- rhombohedral SnSb2Se2Te2 [R3m], isolated sheet, layer count 2: rev-vdW-DF2 energy of cleavage 0.46 J/m2
- rhombohedral ordered Sn0.8Ge0.2Se0.2Te0.8(11-20) [R3m], 6.5 Å thick: WC (remark: doubtful: it includes the strain energy of another functional's geometry) surface energy σ 0.46 J/m2
- monoclinic Li3FeN2 (lithium iron nitride) [C2/c], Li_Fe^{0} defect, 24 atoms/cell: revTPSS near-Fermi-level density of states (DOS, window half-width ≈ 0.4 eV) 0.259 states/eV per atom, DOS spin polarization near EF 15.82 %, net spin magnetisation per cell 6.53 Bohr magnetons, highest spin moment of any atom 1.958 Bohr magnetons
- trigonal CaCd2As2 [P-3m1], Vac_Ca^{0} defect, 30 atoms per supercell, pure elements as reference: PET-OMat-S (machine-learned potential) E_form 3.79 eV
- HfTiSe4 [C2/m], sheet, 3 layers: DFT-LDA near-Fermi-level density of states (DOS, window half-width ≈ 0.2 eV) 0.205 states/eV per atom
- tetragonal Zr2Si (dizirconium silicide) [I4/mcm], (100)-oriented surface, 6.6 Å thick: DFT (PBEsol) WF 2.83 eV
- Hf2CN [P4/mmm], (110) surface, 9.2 Å film: DFT (PBE) surface energy σ 1.52 J/m2
- tetragonal NiCuAl2 [P4/mmm], Ga_Al defect, 25% Ga substitution: DFT (PBE) near-Fermi-level density of states (DOS, window half-width ≈ 0.4 eV) 0.238 states/eV per atom
- trigonal ZnGeN2 (zinc germanium nitride) [P3m1], Fe_Ge defect, site fraction 1/9: DFT-LDA (remark: doubtful: it includes the strain energy of another functional's geometry) substitution energy E_sub 0.96 eV
- VTaAs2Br2, isolated sheet: optB86b-vdW near-Fermi-level density of states (DOS, window half-width ≈ 0.4 eV) 0.660 states/eV per atom, DOS spin polarization near EF -9.21 %, highest spin moment of any atom 0.758 Bohr magnetons
- HfTa2Ge2Si4 [C222]: PET-OMat-S (machine-learned potential) min. optical phonon freq. at Γ (imag. as negative) 87.50 cm^-1
- hexagonal TaP (tantalum phosphide) [P-6m2], (11-20)-oriented surface, 9.9 Å thick: PET-OMAD-S (machine-learned potential) surface energy σ 2.60 J/m2
- rhombohedral ordered Sc0.75Al0.25N(11-20) [R-3m], 4.7 Å thick: DFT (PBE) conduction band minimum below the vacuum level 3.34 eV
- In5AlN2Sb4 [Pm], neutral Sb vacancy (site 1 of 4), 24-atom cell, from the pure elements: DFT (PBE) E_form 1.34 eV
- Ni3S4 [I41/amd], neutral Ni vacancy (4-fold site), 28-atom cell, S-rich: DFT (r2SCAN) (remark: doubtful: it includes the strain energy of another functional's geometry) E_form 0.29 eV
- AlSb (aluminum antimonide), (110)-oriented surface, 10.9 Å thick: PET-OMat-S (machine-learned potential) surface energy σ 0.55 J/m2
- rhombohedral GaBAs2 [R3m], Si_Ga defect, site fraction 1/7: DFT (PBEsol) unit-cell edge length a 3.672 Å, avg. dopant–NN distance (4 neighbors) 2.339 Å, relative change in volume per atom -0.965 %
- orthorhombic Fe5Ni [Cmmm]: MACE-MPA-0 (machine-learned potential) ΔEf 0.03 eV per atom
- rhombohedral ordered InAs0.5Sb0.5(11-20) [R3m], 6.7 Å thick: PBE+D3(BJ) IP 4.66 eV
- monoclinic Si2GeN4(010) [P2_1/m], 7.5 Å thick: HSE06@PBE calculated direct gap Eg,dir 2.157 eV
- cubic Hf4Co7Ge6 [Im-3m], Nb_Hf defect, 25% Nb substitution: rev-vdW-DF2 near-Fermi-level density of states (DOS, window half-width ≈ 0.4 eV) 0.634 states/eV per atom, DOS spin polarization near EF 4.53 %, net spin magnetisation per cell 0.744 Bohr magnetons, highest spin moment of any atom 0.151 Bohr magnetons
- trigonal Cd2PCl(11-20) [P3m1], 8.6 Å thick: PBE+D3(BJ) calculated energy band gap 0.94 eV
- Ti2CN [R-3m], neutral N vacancy, 28-atom cell: DFT (PBEsol) near-Fermi-level density of states (DOS, window half-width ≈ 0.4 eV) 0.294 states/eV per atom
- cotunnite (lead chloride), (010)-oriented surface, 9.0 Å thick: DFT-LDA conduction band minimum below the vacuum level 3.61 eV
- orthorhombic CdAs(001) [Pbca], 8.2 Å thick: DFT (PBE) mean nearest-neighbour (NN) spacing 2.568 Å, separation of the film's two opposite outermost atomic planes 5.956 Å, shortest interatomic distance d_min 2.490 Å
- trigonal WSSe [P-3m1], isolated sheet, layer count 3: HSE06@PBE (remark: doubtful) IP 5.23 eV
- 2H-molybdenum disulfide [P6_3/mmc], Bi_S defect, doped at 1 in 16, biaxially strained by +3.6% in the (0001) plane: DFT (PBEsol) (remark: doubtful: the moment doesn't fit the electron count, so bands are partly filled on this k-mesh) net spin magnetisation per cell 0.812 Bohr magnetons, highest spin moment of any atom 0.207 Bohr magnetons
- monoclinic Fe2CoNiB4 [Pm]: DFT-LDA near-Fermi-level density of states (DOS, window half-width ≈ 0.4 eV) 0.547 states/eV per atom, DOS spin polarization near EF -29.05 %, highest spin moment of any atom 0.519 Bohr magnetons
- VS2 [P-3m1], sheet, 1 layer: r²SCAN+rVV10 ΔEf -1.02 eV per atom
- monoclinic ordered Cd0.5Hg0.5Te0.25S0.25Se0.5 [Pm]: Stillinger-Weber (force field) cell volume per atom 28.6 Å³/atom
- CsCl-type ruthenium monosilicide, Ga_Si defect, site fraction 1/16: PET-OMAD-S (machine-learned potential) substitution energy E_sub 0.41 eV
- orthorhombic Na2PtAs2 [Cmcm]: DFT (r2SCAN) near-Fermi-level density of states (DOS, window half-width ≈ 0.4 eV) 0.205 states/eV per atom